{"formula": "neutral Be atom interacting with a neutral Ga atom in vacuum", "case": "zero of energy at infinitely separated atoms, lowest electronic state obtained", "xc": "scalar-relativistic CCSD(T)", "remark": "not checked against measurements", "interaction potential at an internuclear distance of 0.35 Å [eV]": 709.0, "interaction potential at an internuclear distance of 0.4 Å [eV]": 515.4, "interaction potential at an internuclear distance of 0.45 Å [eV]": 383.6, "interaction potential at an internuclear distance of 0.5 Å [eV]": 287.6, "interaction potential at an internuclear distance of 0.6 Å [eV]": 163.4, "interaction potential at an internuclear distance of 0.7 Å [eV]": 96.24}